First-principles data

stannite CCdTS by vdW-DF3-opt1 → theoretical band gap 0.00 eV; vs experiment: band gap 1.39 eV (tetragonal)
TlGaCl$_{5}$F (P1, No. 1) by r2SCAN+D3(BJ)-ATM → theoretical band gap 1.42 eV
Na4OBrI (I4mm) by r2SCAN+rVV10 → theoretical band gap 2.72 eV
trigonal CsGeSbI6 (P312, #149), at the lattice parameters of TlGeSbI6 by DFT-PBEsol → theoretical band gap 1.91 eV
MgLaAgIn (F$\bar{4}$3m, No. 216) by hybrid DFT (HSE06) → theoretical band gap 0.00 eV
Mg$_{2}$YSi$_{2}$ (I4/mmm, No. 139) by DFT (r2SCAN) → theoretical band gap 0.00 eV
Al$_{4}$PAs$_{2}$Sb (P$\bar{4}$2m, No. 111) by DSH → theoretical band gap 1.28 eV
Mg$_{2}$Ni$_{4}$AsP$_{3}$ (Amm2, No. 38), shear strain of +1.8% between the [100] and [001] directions by hybrid DFT (HSE06) → theoretical band gap 0.00 eV
LaO$_{2}$ (C2/m, No. 12) by HSE12 → theoretical band gap 5.67 eV
Ni$_{2}$AuCu (P4/mmm, No. 123) by hybrid DFT (HSE06) → theoretical band gap 0.00 eV
CsVCl$_{6}$ (F$\bar{4}$3m, No. 216) by HSE12 → theoretical band gap 2.57 eV
cadmium cyanamide (R$\bar{3}$m, No. 166) by hybrid DFT (HSE06) → theoretical band gap 3.65 eV
LaB$_{2}$C$_{2}$ (I4/mcm, No. 140) by hybrid DFT (HSE06) → theoretical band gap 0.00 eV
PbPtO4 (No. 65) by DFT-PBEsol → theoretical band gap 0.00 eV
LaAgSSe (R-3m) by N12 → theoretical band gap 1.75 eV
In$_{2}$BiP (P$\bar{4}$m2, No. 115) by TPSS → theoretical band gap 0.00 eV